compound & symmetry & functional & atomic volume [Å^3/atom] \\
\hline
ordered Hf0.5Ti0.5Ge & P2/m, no. 10 & DFT-r2SCAN & 17.4 \\